Calculated properties

According to r2SCAN+rVV10, Li2RaBi2 (P4/nmm) has a density of 7.54 g/cm³, an energy above competing phases of -33 meV/atom, a cohesive energy of 2.79 eV/atom and a states at Fermi level of 0.42 per eV per atom. At the GGA-PBE level, Fe8N (I4/mmm) shows a density of 7.61 g/cm³, an energy above competing phases of 4 meV/atom, a cohesive energy of 4.98 eV/atom and a states at Fermi level of 0.66 per eV per atom. Experiment gives it a density of 7.5 g/cm³ (x-ray density). At the r2SCAN+rVV10 level, TaOI2 (C2/m) shows a density of 6.97 g/cm³, an energy above competing phases of -15 meV/atom and a cohesive energy of 5.00 eV/atom. At the r2SCAN+rVV10 level, CsCu2Br3 (Cmcm) shows a density of 4.95 g/cm³, an energy above competing phases of 1 meV/atom and a cohesive energy of 3.18 eV/atom. At the r2SCAN meta-GGA level, Li4Rh (I4/mmm) shows a density of 3.04 g/cm³, an energy above competing phases of 292 meV/atom, a cohesive energy of 2.13 eV/atom and a states at Fermi level of 0.27 per eV per atom. At the r2SCAN+rVV10 level, InSn2Br5 (I4/mcm) shows a density of 5.12 g/cm³, an energy above competing phases of 0 meV/atom and a cohesive energy of 2.94 eV/atom. According to DFT-LDA, Li5Pt2 (P4/mbm) has a density of 7.09 g/cm³ and a states at Fermi level of 0.28 per eV per atom. According to r2SCAN+rVV10, magnesium indium telluride (I-42m) has a density of 5.17 g/cm³, an energy above competing phases of -7 meV/atom and a cohesive energy of 3.05 eV/atom. In the lab, it shows a density of 5.39 g/cm³ (β-Cu2HgI4 type). At the r2SCAN meta-GGA level, TlNbO4 (C2/c) shows a density of 8.04 g/cm³ and a cohesive energy of 5.30 eV/atom. At the r2SCAN+rVV10 level, V3O6(PO4) (P-4) shows a density of 3.57 g/cm³ and a cohesive energy of 5.81 eV/atom. According to vdW-DF-cx, palladium monotelluride (R-3m) has a density of 8.72 g/cm³, an energy above competing phases of 67 meV/atom and a states at Fermi level of 0.55 per eV per atom. As measured, PdTe (kotulskite, nickeline type, P63/mmc) has a density of 9.18 g/cm³. According to r2SCAN+rVV10, ScIn2P3S12 (I-4) has a density of 2.89 g/cm³, an energy above competing phases of 59 meV/atom and a cohesive energy of 3.80 eV/atom. According to r2SCAN meta-GGA, K3AgCl4 (Pmm2) has a density of 2.67 g/cm³, an energy above competing phases of 32 meV/atom and a cohesive energy of 3.13 eV/atom. At the r2SCAN meta-GGA level, Li3RaHg2 (P6/mmm) shows a density of 6.90 g/cm³, an energy above competing phases of 29 meV/atom, a cohesive energy of 1.52 eV/atom and a states at Fermi level of 0.41 per eV per atom. At the r2SCAN meta-GGA level, PtCu2Be3 (R-3m) shows a density of 8.96 g/cm³, a cohesive energy of 4.39 eV/atom and a states at Fermi level of 0.292 per eV per atom. At the r2SCAN+rVV10 level, HoCCl (C2/m) shows a density of 6.11 g/cm³, an energy above competing phases of 24 meV/atom and a states at Fermi level of 0.22 per eV per atom. At the r2SCAN meta-GGA level, ordered SiTe0.5Se1.5 (C2) shows a density of 4.06 g/cm³, an energy above competing phases of 24 meV/atom and a cohesive energy of 3.59 eV/atom. According to r2SCAN meta-GGA, thorium disilicide (P6/mmm) has a density of 7.81 g/cm³, a cohesive energy of 5.72 eV/atom and a states at Fermi level of 0.43 per eV per atom. Experiment gives ThSi2 (P6/mmm) a density of 7.78 g/cm³ (β, hexagonal, theoretical (X-ray) density). At the r2SCAN meta-GGA level, CsRh2As2 (I4/mmm) shows a density of 6.73 g/cm³, an energy above competing phases of -150 meV/atom and a states at Fermi level of 0.29 per eV per atom. At the r2SCAN+rVV10 level, In9Ta4F24 (P-1) shows a density of 5.75 g/cm³, an energy above competing phases of 30 meV/atom, a cohesive energy of 4.81 eV/atom and a states at Fermi level of 0.05 per eV per atom. According to r2SCAN meta-GGA, AgScF6 (P2_1/c) has a density of 3.75 g/cm³, an energy above competing phases of 19 meV/atom and a cohesive energy of 4.21 eV/atom. At the r2SCAN meta-GGA level, Ac3ThPbAs3 (Pm-3m) shows a density of 8.40 g/cm³, an energy above competing phases of 143 meV/atom, a cohesive energy of 4.83 eV/atom and a states at Fermi level of 0.30 per eV per atom. At the r2SCAN meta-GGA level, thortveitite-type Sc2Ge2O7 (C2/m) shows a density of 4.20 g/cm³, an energy above competing phases of 10 meV/atom and a cohesive energy of 6.01 eV/atom. At the r2SCAN meta-GGA level, BaO (P63/mmc) shows a density of 5.12 g/cm³, an energy above competing phases of 42 meV/atom and a cohesive energy of 5.16 eV/atom. As measured, BaO (Fm-3m) has a density of 5.992 g/cm³ and a cohesive energy of 983 kJ/mol, or 5.09 eV per atom (298 K, standard enthalpy of atomisation). According to r2SCAN meta-GGA, La2AsH3 (P-3m1) has a density of 5.80 g/cm³. At the r2SCAN+D4 level, Te2O3F2 (Pmn21) shows a density of 4.64 g/cm³ and an energy above competing phases of 94 meV/atom. According to r2SCAN meta-GGA, 9R-barium metagermanate has a density of 6.56 g/cm³, an energy above competing phases of 92 meV/atom and a cohesive energy of 5.30 eV/atom. In the lab, BaGeO3 (hexagonal) shows a density of 4.73 g/cm³. According to r2SCAN meta-GGA, FeSc2Te2 (I-42d) (no spin) has a density of 6.15 g/cm³, a cohesive energy of 4.24 eV/atom and a states at Fermi level of 0.095 per eV per atom. At the r2SCAN meta-GGA level, Li2VP2 (P-4m2) shows a density of 2.40 g/cm³, a cohesive energy of 3.43 eV/atom and a states at Fermi level of 0.15 per eV per atom. According to r2SCAN+rVV10, InGaI2 (Amm2) has a density of 5.40 g/cm³, an energy above competing phases of 63 meV/atom and a cohesive energy of 2.55 eV/atom. At the r2SCAN+rVV10 level, GePSe (C2) shows a density of 4.03 g/cm³, an energy above competing phases of 6 meV/atom and a cohesive energy of 3.60 eV/atom. According to r2SCAN+rVV10, AgI (Fm-3m) has a density of 6.98 g/cm³, an energy above competing phases of 13 meV/atom and a cohesive energy of 2.57 eV/atom. In experiments on AgI (phase not stated), the density is 5.71 g/cm³ (298 K) and the cohesive energy is 108.3 kcal/mol.